Simulation summary

compound	symmetry	method	density of states within about 0.2 eV of the Fermi energy [states/eV per atom]	spin polarization near the Fermi level [%]	largest local magnetic moment (spin contribution) [Bohr magnetons]
Fe6PtPdNi2	P4mm	r2SCAN	0.654	-59.52	3.185